Computed values

1. L12 Fe3Pt (No. 221): mBEEF net magnetization 2.33 Bohr magnetons per atom; vs expt.: saturation moment per atom = 2.24 μB (Cu3Au type, 0 K, ordered state)
2. Mn2Zn2S3Te (No. 6): r2SCAN net magnetization 0.00 Bohr magnetons per atom